Computed values

| formula | method | remark | static dielectric constant |
|---|---|---|---|
| amorphous zirconium yttrium silicon oxynitride (Y/(Zr+Y+Si) = 0.26, Si/(Zr+Y+Si) = 0.07, N/(N+O) = 0.36) | DFT-r2SCAN | a learned potential made the glass | 25.905 |
| amorphous silicon magnesium boron oxynitride (Mg/(Si+Mg+B) = 0.32, B/(Si+Mg+B) = 0.18, N/(N+O) = 0.06) | DFT-r2SCAN | a learned potential made the glass | 6.005 |
| amorphous In₀.₁₆Ge₀.₀₆As₀.₂₄Te₀.₅₄ | DFT-r2SCAN | a learned potential made the glass | 21.777 |
| amorphous Ga₀.₆Sn₀.₄O₁.₇ | DFT-r2SCAN | a learned potential made the glass | 13.663 |